PBEsol at r²SCAN's lattice predicts that the Ti_Mg-B_Mg associate in periclase (magnesium oxide) (Cs geometry, charge q = +3) has an average distance between the defect B atom and 3 neighboring O atoms of 1.412 angstrom.